Calculated properties

crystal, case, theory, result
the product complex of the gas-phase ligand exchange TaCl5 + GeH4 → TaHCl4 + GeH3Cl, singlet, ωB97X-D3(BJ), Ta-Cl distance (bond that the reaction breaks) 2.75 Å; Ta-Cl Mayer bond order (bond that the reaction breaks) 0.34; Ge-H distance (bond that the reaction breaks) 2.59 Å; Ge-H Mayer bond order (bond that the reaction breaks) 0.04; Ta-H distance (bond that the reaction forms) 1.75 Å; Ta-H Mayer bond order (bond that the reaction forms) 0.90
gas-phase protonolysis TS for Ta(CH₃)₃Cl₂ + N₂H₄ → Ta(NH₂NH)(CH₃)₃Cl + HCl, "singlet path, step 2 of 2", ωB97X-D3(BJ), Ta-Cl distance (bond that the reaction breaks) 4.11 Å; Ta-Cl Mayer bond order (bond that the reaction breaks) 0.05; H-N distance (bond that the reaction breaks) 1.37 Å; H-N Mayer bond order (bond that the reaction breaks) 0.32; Ta-N distance (bond that the reaction forms) 2.10 Å; Ta-N Mayer bond order (bond that the reaction forms) 1.21
gas-phase protonolysis TS for Ta(CH₃)₃(OH)Cl + H₂O → Ta(CH₃)₃(OH)₂ + HCl, singlet path, ωB97X-D3(BJ), Ta-Cl distance (breaking bond) 3.03 Å; Ta-Cl Mayer bond order (breaking bond) 0.32; H-O distance (breaking bond) 1.23 Å; H-O Mayer bond order (breaking bond) 0.38; Ta-O distance (forming bond) 2.06 Å; Ta-O Mayer bond order (forming bond) 0.72